First-principles data

Within PBEsol + spin-orbit coupling, Ir5Sn7 (I4mm) is found to have a ħω_ph at 50% of cumulative ρ(77 K) of 10 meV.
Within r2SCAN, cubic Na3PSe4 (I-43m, #217) is found to have a frequency of the most intense Raman mode of 225 cm-1, a percentage share of the strongest Raman line in the spectrum's area of 53, a Raman scattering efficiency of the most intense mode of 1600 ×10⁻⁹ per cm per sr, a Raman efficiency summed over all modes of 3000 ×10⁻⁹ per cm per sr and an average electronic dielectric constant of 4.71.
Within r2SCAN, monoclinic strontium uranium zirconium nitride Sr3UZr2N6 (C2/m, #12) (T = 300 K) (remark: metallic, and in good metals electrons carry most of the heat; the lattice part leaves out scattering by electrons, so may be too high) is found to have a lattice thermal conductivity along the a axis of 7.2 W/mK, a κL along b of 6.8 W/mK and a LTC along the c-axis of 7.2 W/mK.
monoclinic Fe1 O7 P2 Sr1 (P2_1/c, #14) (T = 600 K) was studied in r2SCAN+U, where its a-axis lattice thermal conductivity of a single 100 nm grain equals 1.4 W/mK, its κL along b in a single 100 nm grain equals 1.4 W/mK and its lattice thermal conductivity κL of an individual 100 nm crystallite along the c axis equals 1.1 W/mK.
Within r2SCAN, UO2Cl2 (Pnma) (at 300 K) is found to have a heat-carrier mean free path (median) of 12 nm, a median heat-carrier speed of 1.7 km/s and a κ-weighted median phonon relaxation time of 7.8 ps.
hexagonal Bi1 Cl1 Te1 (P6_3mc, #186) (T = 600 K) was studied in r2SCAN+rVV10, where its a-axis lattice thermal conductivity of a single 100 nm grain equals 1.2 W/mK, its κL along b in a single 100 nm grain equals 1.2 W/mK and its lattice thermal conductivity κL of an individual 100 nm crystallite along the c axis equals 0.31 W/mK.
Within HSE06 + spin-orbit coupling, p-type transport in rhombohedral B6 Ba2 Ca1 O12 (R-3, #148) is found to have a Seebeck coefficient (1e+18 cm⁻³ doping, 900 K) of 783 uV/K, a Seebeck coefficient (1e+19 cm⁻³ doping, 900 K) of 585 uV/K, a Seebeck coefficient (1e+20 cm⁻³ doping, 900 K) of 386 uV/K and a Seebeck coefficient (1e+21 cm⁻³ doping, 900 K) of 184 uV/K.
hexagonal chromium nitride CrN (P6_3/mmc, #194) was studied in r2SCAN, where its highest lattice vibrational frequency equals 691 cm-1, its average phonon frequency ⟨ω⟩ equals 423 cm-1, its Debye temperature θD from the average phonon frequency equals 812 K, its largest phonon band gap equals 0 cm-1, its vibrational zero-point energy equals 78.7 meV atom⁻¹ and its constant-volume specific heat capacity at 298 K equals 0.533 J/(g K).